Computed values

Calculations on Hg3Cd2ZnTe6 (space group P3m1) with PET-MAD-S 1.6+D3(BJ) (machine-learned potential) yield a formation energy from the elements of -0.36 eV/atom.
Calculations on GaInAl2NSb3 (space group Amm2) with HSE06 hybrid DFT yield a formation energy from the elements of -0.08 eV/atom.
With DFT (PBEsol), we obtain for CuAu-ordered copper aluminum selenide (space group P-4m2) a formation energy from the elements of -0.59 eV/atom.
With DFT-LDA, we obtain for PtPd5Ge3 (space group Amm2) a formation energy from the elements of -0.56 eV/atom.
Measurements on Mg2SiO4 (forsterite, Pnma) find a formation enthalpy of -519.8 kcal/mol. With r2SCAN+D3(BJ), we obtain for dimagnesium silicate (space group Cmc2_1) (remark: doubtful: it includes the strain energy of another functional's geometry) a formation energy from the elements of -2.94 eV/atom.
With r2SCAN meta-GGA, we obtain for Rb3SeO4F (space group P-43m) a formation energy from the elements of -1.84 eV/atom.
Calculations on RhSb (space group P2_13) with AM05 (remark: doubtful: it includes the strain energy of another functional's geometry) yield a formation energy from the elements of -0.29 eV/atom.
With PET-MAD-S 1.6+D3(BJ) (machine-learned potential), we obtain for Ba2CN2Br2 (space group C2/m) a formation energy from the elements of -1.81 eV/atom.
With HSE06 hybrid DFT, we obtain for Ga2AlBAs4 (space group R3m) a formation energy from the elements of -0.25 eV/atom.
Calculations on WZrNb (space group Imma) with HSE06 hybrid DFT yield a formation energy from the elements of 0.35 eV/atom.
With LAK, we obtain for In2AgSc3 (space group P4/mmm) a formation energy from the elements of -0.37 eV/atom.
With DFT (PBEsol), we obtain for CuAu2Ni (space group Pmmm) (remark: doubtful: it relaxed to a cell whose proportions differ from the given one's by over 8%) a formation energy from the elements of 0.01 eV/atom.